Task: estimate the SevenNet-0 (machine-learned potential) result for PbGe₄Se₃Te₂ [R3m, rhombohedral] (+1.2% biaxial strain in the (0001) plane).
Answer: energy relative to the unstrained cell 1.660 meV/atom and mean in-plane stress, positive in tension 0.820 GPa

Task: estimate the r2SCAN result for Pb₂SnTiO₆ [P4mm, tetragonal] (-1% biaxial strain in the (001) plane).
Answer: energy relative to the unstrained cell 2.015 meV/atom and mean in-plane stress, positive in tension -2.287 GPa

Task: estimate the Stillinger-Weber (force field) result for CdHgSe2 [P-4m2] (-0.5% biaxial strain in the (001) plane).
Answer: energy relative to the unstrained cell 0.342 meV/atom and mean in-plane stress, positive in tension -0.390 GPa

Task: estimate the SevenNet-0 (machine-learned potential) result for titanium dioxide(B) (-3% biaxial strain in the (001) plane).
Answer: energy relative to the unstrained cell 21.31 meV/atom and mean in-plane stress, positive in tension -9.255 GPa

Q: What does TPSS give for ordered Cd₀.₅Hg₀.₅Te [P3m1, trigonal] (-2% biaxial strain in the (0001) plane)?
A: The energy relative to the unstrained cell is 6.052 meV/atom and the mean in-plane stress, positive in tension is -1.351 GPa.

Q: What does PET-MAD-S 1.6+D3(BJ) (machine-learned potential) give for GaAl2N3 [P3m1] (-2% biaxial strain in the (0001) plane)?
A: The energy relative to the unstrained cell is 12.42 meV/atom and the mean in-plane stress, positive in tension is -9.701 GPa.

Q: What does MACE-MPA-0 (machine-learned potential) give for ScVZn₂ [P4/mmm, tetragonal] (+3.6% shear strain between [100] and [001])?
A: The energy relative to the unstrained cell is 4.577 meV/atom and the shear stress is 2.498 GPa.

Q: What does CHGNet 0.3.0 (machine-learned potential) give for InGa2PAs2 [P3m1] (-3.6% uniaxial strain along [1-100])?
A: The energy relative to the unstrained cell is 3.558 meV/atom and the uniaxial stress, positive in tension is -1.213 GPa.